Computed values

transition-state theory on r2SCAN+rVV10 predicts that H2 adsorbed on a full inhibitor layer of acetic acid (bound by AcOH + OH* → C2H3O2* + H2O; 5.4 per nm²) on amorphous Al2O3 with 7.2 OH per 100 Å² of surface (lateral cell area: 1.11 nm²) (remark: this method missed its lab check on layers' densities and losses; one patch of a glass that a learned potential made; the reference surface relaxed to a lower form; the slab has a lower form) has a log10[k_des,mol (s⁻¹)] at 350 °C of 13.0 and a log10[k_des,mol (s⁻¹)] at 450 °C of 13.0.

transition-state theory on optB88-vdW//r2SCAN+rVV10 gives triethylaluminium adsorbed on a full inhibitor layer of butanethiol (bound by BuSH → C4H9S* + ½ H2; 5.9 per nm²) on clean molybdenum (110) surface (lateral cell area: 1.54 nm²) (remark: not checked against measurements; with estimated vibrations) a log10[k_des,mol (s⁻¹)] at 150 °C of 10.3, a log10[k_des,mol (s⁻¹)] at 250 °C of 11.7 and a log10[k_des,mol (s⁻¹)] at 350 °C of 12.6.

transition-state theory on optB88-vdW//r2SCAN+rVV10 gives bis(ethylbenzene)molybdenum adsorbed on a full inhibitor layer of acetic acid (bound by AcOH → C2H3O2* + ½ H2; 7.4 per nm²), less one molecule per cell, on bare W(110) (1.48 nm² cell) (remark: not checked against measurements; with estimated vibrations) a log10[k_des,mol (s⁻¹)] at 150 °C of 10.3, a log10[k_des,mol (s⁻¹)] at 250 °C of 11.8 and a log10[k_des,mol (s⁻¹)] at 350 °C of 12.9.

transition-state theory on optB88-vdW//r2SCAN+rVV10 predicts that SiCl4 adsorbed on silicon (100) surface, 2×1 dimer reconstruction, with one hydrogen atom on each dimer atom (lateral cell area: 1.18 nm²) (remark: not checked against measurements) has a log10[k_des,mol (s⁻¹)] at 150 °C of 11.9, a log10[k_des,mol (s⁻¹)] at 250 °C of 12.6 and a log10[k_des,mol (s⁻¹)] at 350 °C of 13.1.

transition-state theory on r2SCAN+rVV10 predicts that MoF6 adsorbed on a full inhibitor layer of ethanol (bound by EtOH + OH* → C2H5O* + H2O; 3.4 per nm²) on amorphous SiO2 with 4.1 OH per 100 Å² of surface (lateral cell area: 1.45 nm²) (remark: not checked against measurements; one patch of a glass that a learned potential made; the slab has a lower form; with estimated vibrations) has a log10[k_des,mol (s⁻¹)] at 250 °C of 12.6.

transition-state theory on optB88-vdW//r2SCAN+rVV10 predicts that tetrakis(dimethylamido)hafnium adsorbed on a full inhibitor layer of pivalic acid (bound by tBuCOOH → C5H9O2* + ½ H2; 3.8 per nm²) on clean ruthenium (0001) surface (lateral cell area: 1.57 nm²) (remark: not checked against measurements; with estimated vibrations) has a log10[k_des,mol (s⁻¹)] at 150 °C of 10.0, a log10[k_des,mol (s⁻¹)] at 250 °C of 11.8 and a log10[k_des,mol (s⁻¹)] at 350 °C of 12.9.

transition-state theory on r2SCAN+rVV10 gives dicarbonyl(methylcyclopentadienyl)(nitrosyl)molybdenum adsorbed on a full inhibitor layer of acetylacetone (enol) (bound by Hacac → C5H7O2* + ½ H2; 3.4 per nm²), less one molecule per cell, on clean (100)-oriented TiN surface (lateral cell area: 1.78 nm²) (remark: not checked against measurements; it binds more strongly between the inhibitors; with estimated vibrations) a log10[k_des,mol (s⁻¹)] at 150 °C of 12.2.

transition-state theory on optB88-vdW//r2SCAN+rVV10 gives methoxo(methyl)bis(methylcyclopentadienyl)hafnium adsorbed on a full inhibitor layer of aniline (bound by aniline → C6H6N* + ½ H2; 5.4 per nm²), less one molecule per cell, on clean copper (111) surface (lateral cell area: 1.48 nm²) (remark: not checked against measurements; with estimated vibrations) a log10[k_des,mol (s⁻¹)] at 150 °C of 10.1, a log10[k_des,mol (s⁻¹)] at 250 °C of 11.7 and a log10[k_des,mol (s⁻¹)] at 350 °C of 12.9.

transition-state theory on r2SCAN+rVV10 gives H2 adsorbed on hydroxylated monoclinic ZrO2(-111), with 4.5 bridging OH per nm², carrying the product of O-H* + MoO2Cl2 → O-MoO2Cl* + HCl (lateral cell area: 1.33 nm²) (remark: not checked against measurements; the precursor's own reaction is doubtful) a log10[k_des,mol (s⁻¹)] at 150 °C of 12.9.

transition-state theory on rev-vdW-DF2//r2SCAN+rVV10 gives H2 adsorbed on a full inhibitor layer of acetylacetone (enol) (bound by Hacac + NH2* → C5H7O2* + NH3; 3.4 per nm²) on amorphous Si3N4 with 4.3 NH2 and 4.3 NH per 100 Å² of surface (lateral cell area: 1.16 nm²) (remark: r2SCAN+rVV10 missed its lab check on layers' densities and losses; one patch of a glass that a learned potential made; the slab has a lower form) a log10[k_des,mol (s⁻¹)] at 150 °C of 12.9, a log10[k_des,mol (s⁻¹)] at 250 °C of 12.9, a log10[k_des,mol (s⁻¹)] at 350 °C of 12.9 and a log10[k_des,mol (s⁻¹)] at 450 °C of 12.8.

transition-state theory on optB88-vdW//r2SCAN+rVV10 predicts that MoO2Cl2 adsorbed on a full inhibitor layer of 3-hexyne (bound by hexyne + H* → C6H11*; 2.5 per nm²) on amorphous HfO2 with 6.7 OH per 100 Å² of surface (lateral cell area: 1.19 nm²) (remark: not checked against measurements; one patch of a glass that a learned potential made; with estimated vibrations) has a log10[k_des,mol (s⁻¹)] at 250 °C of 12.9.